DFT results

SiH(CH$_3$)$_3$(ads) → SiH(CH$_3$)$_2$(ads) + CH$_3$(ads) on Br-covered Mo(110), initial Br coverage 5.3 atoms nm⁻², in-plane cell area 1.12 nm² | harmonic transition-state theory on rev-vdW-DF2 (remark: this method missed its lab check on clean surfaces' barriers; the layer rearranges into a higher form than its reference, and a lower one may exist; any barrier to entering the layer is left out; only an estimate, as no saddle converged; may be too fast, as any rise to the separated fragments isn't counted) | log10 of the reactive sticking probability at 300 °C, assuming no blocking by the layer: -7.2
the reaction Ir(CH2CHCH2)3* → Ir(CH2CHCH2)2(CH2CHCH)* + H* on Ir(111) precovered with 3.1 CH2CHCH2 per nm², 1.61 nm² cell | harmonic transition-state theory on optB88-vdW//rev-vdW-DF2 (remark: the same calculation in rev-vdW-DF2 missed its lab check on clean surfaces' barriers; the barrier may be far too high, as the path may not begin at the reactant's lowest pose; any barrier to entering the layer is left out; may be too fast, as any rise to the separated fragments isn't counted) | log10 of the reactive sticking probability at 300 °C, assuming no blocking by the layer: -2.6
(CH3)2NNH2* dissociation into N(CH3)2* and NH2* on Ru(0001) with 9.8 preadsorbed CO per nm², 1.02 nm² cell | harmonic transition-state theory on rev-vdW-DF2 (remark: this method missed its lab check on clean surfaces' barriers; the layer rearranges into a higher form than its reference, and a lower one may exist; any barrier to entering the layer is left out; may be too fast, as any rise to the separated fragments isn't counted) | log10 of the reactive sticking probability at 300 °C, assuming no blocking by the layer: -1.9
dissociation of adsorbed (CH3)2NNH2 into adsorbed CH3N(CH2)NH2 and H on CH2CHCH2-precovered Rh(111) (3.0 CH2CHCH2 per nm²), 1.01 nm² cell | harmonic transition-state theory on RPBE//rev-vdW-DF2 (remark: the barrier may be too high, as the path starts above the reactants' lowest state; the layer rearranges into a higher form than its reference, and a lower one may exist; any barrier to entering the layer is left out; may be too fast, as any rise to the separated fragments isn't counted) | log10 of the reactive sticking probability at 300 °C, assuming no blocking by the layer: -22.9